Within r2SCAN+U, Na2 Ni2 O6 Pt1 in C2/m, #12 is found to have an effective mass of electrons in the [101] direction of 1.8 m0, a conduction-band effective mass along b of 2.3 m0 and a me* (4° from [10−1]) of 12 m0.